DFT results

* MnCu2O5 (space group C2/m), neutral Cu vacancy (4-fold site), 32-atom simulation cell, with respect to the elemental phases: r²SCAN (remark: doubtful) E_f 2.1 eV
* Cu2Ru10Ir15Co9 (space group P31m), middle dopant pair: r²SCAN lattice parameter along the a axis 4.644 angstrom, lattice parameter c 25.45 angstrom, closest separation of the Cu atom pair 4.072 angstrom
* GaAl4N5 (space group I4/m), (110) surface, 4.6 Å film: HSE theoretical VBM–CBM gap 2.6 eV
* ScFeGe (space group P4/nmm), substitutional Pt on the Fe site, 1/8 substitution: HSE (remark: doubtful: it includes the strain energy of another functional's geometry) energy of substitution -1.1 eV
* PrIrGe (space group Pnma): GGA-PBEsol DOS near E_F (about ±0.4 eV) 2.086 states/eV per atom, spin polarization near the Fermi level 79.66 %, max. atomic spin moment m_s 1.945 μB
* MgAg2TiS4 (space group I-4), (100) surface, 14.1 Å film: GGA-PBEsol surface energy 0.5 J m⁻²
* CaLaInGa (space group F-43m): GGA-PBEsol DOS near E_F (about ±0.2 eV) 0.751 states/eV per atom, Fermi velocity averaged over the Fermi surface 4.776 10⁵ m/s
* TaNbVW(110) (space group F-43m), film thickness 4.5 Å: r²SCAN work function Φ 4.6 eV
* AgCoCl3 (space group Cmc21), sheet, thickness 1 layer: HSE06+D3 (remark: not the ground state) net magnetic moment μ 0.6 μB per atom
* Zn8SeTe7 (space group P3m1): HSE theoretical width of the largest electronic gap close to E_F 1.646 eV, theoretical energy gap between occupied and unoccupied states 1.646 eV
* TiSn3S2Se6 (space group P3m1): r2SCANh theoretical width of the largest electronic gap close to E_F 0.808 eV, theoretical energy gap between occupied and unoccupied states 0.808 eV
* In2GaAl3P6 (space group P3m1), neutral In vacancy (site 2 of 2), 36 atoms per supercell: r²SCAN theoretical energy gap between occupied and unoccupied states 0.000 eV
* BaAg2InSe4 (space group I-42m): HSE DOS near E_F (about ±0.2 eV) 0.288 states/eV per atom
* Ir2CoNi(100) (space group I-4m2), film thickness 3.6 Å: HSE theoretical VBM–CBM gap 0.0 eV
* zircon-type thulium orthovanadate(110), film thickness 5.0 Å: HSE ionization energy 8.8 eV
* BeHgS2(100) (space group Pna21), film thickness 12.8 Å: r²SCAN surface energy 0.4 J m⁻²
* Sc4CSeS2 (space group Cmmm): WC (remark: doubtful: it includes the strain energy of another functional's geometry) energy of mixing ΔE_mix (reference states: Sc4CSe3 and Sc4CS3, both in space group Cmmm) -31.97 meV per atom
* WMoSe2Te2 (space group C2/m): SevenNet-l3i5+D3(BJ) (machine-learned potential) heat of formation -0.4 eV per atom
* LaScRhSi2 (space group I-4m2), Al substituting for Si, 1 in 10: HSE DOS near E_F (about ±0.4 eV) 0.317 states/eV per atom
* LaIrZn, (11-20) film, about 11 Å thick, with Pt for the outermost Ir: GGA-PBEsol work function Φ 3.5 eV
* IrNi4, (100) film, around 8 Å thick, {310} surface in the parent cubic setting, substitutional Pt on the outermost Ni sites: HSE DOS near E_F (about ±0.2 eV) 0.295 states/eV per atom, spin polarization near the Fermi level -19.18 %, max. atomic spin moment m_s 1.241 μB
* Pd2InSb (space group P-6m2), substitutional Ga on the Sb site, 1/8 substitution: rMS-RPBEl (remark: doubtful) energy of substitution 0.2 eV
* MgCd2Se3 (space group P-3m1): HSEsol theoretical VBM–CBM gap 0.9 eV
* M'-ytterbium orthotantalate(010), film thickness 16.0 Å: r²SCAN average nearest-neighbor distance 1.956 angstrom, height difference between the highest and lowest nuclei in the film 15.38 angstrom, minimum nearest-neighbour distance 1.845 angstrom
* Hf4CN3 (space group P4/mmm): GGA-PBEsol C33 609.7 GPa, C44 145.3 GPa, ν_VRH 0.230, polycrystalline P-wave velocity 6.133 km/s, polycrystalline transverse sound velocity 3.631 km/s, θ_D^el 528.7 K
* ErPd3S4 (space group Pm-3n), neutral interstitial Pd, 32-atom simulation cell, with respect to the elemental phases: GGA-PBEsol E_f 1.2 eV
* Pd2ZnIn (space group Fm-3m): M06-SX DOS near E_F (about ±0.4 eV) 0.238 states/eV per atom
* dititanium trisulfide (space group P-31c), neutral Ti vacancy (site 1 of 3), 40-atom supercell, Ti-rich conditions: r²SCAN E_f 3.5 eV
* CeNi2As2 (space group P4/nmm), (100) surface, 6.3 Å film: HSE DOS near E_F (about ±0.2 eV) 0.526 states/eV per atom
* Hf4ZnN3 (space group P63/mmc), substitutional Co on the Zn site, 1/6 substitution: r²SCAN lattice parameter along the a axis 3.203 angstrom, lattice parameter c 24.16 angstrom, average distance from the impurity site to the 12 nearest atoms 2.988 angstrom, change in average atomic volume -0.802 %
* CdZn3Se2Te2 (space group Amm2), substitutional As on the Te site (next to 2 Cd and 2 Zn), 1/8 substitution: HSE energy of substitution 1.6 eV
* Nb6VAl (space group Pm-3): GGA-PBEsol DOS near E_F (about ±0.4 eV) 1.044 states/eV per atom